Compound  Space group  System  Method  Remark  Result
ramsdellite TiO2  -  As_O (site 1 of 2), 1 of 16 replaced  r2SCAN+D3(BJ)-ATM  -  net spin moment of the cell 1 μB; largest spin moment on one atom 0.392 μB
ordered Ba0.5Ca0.5Au  Fm-3m  neutral Au_Ca, 32-atom supercell  DFT (r2SCAN)  -  mean outward shift of the defect site's first shell of neighbours 0.234 Å; largest shift of a host atom 0.242 Å
Ti6NbBi  Amm2  Ag_Bi, 1 of 4 replaced  r2SCAN+SOC  doubtful: it includes the strain energy of another functional's geometry  substitution energy 0.86 eV
Fe2Pt5Ni3  P4/mmm  (101) surface, 10.6 Å film  HISS  -  density of states within about 0.2 eV of the Fermi level 0.293 states/eV per atom; spin polarisation near the Fermi level -23.36 %; largest spin moment on one atom 3.509 μB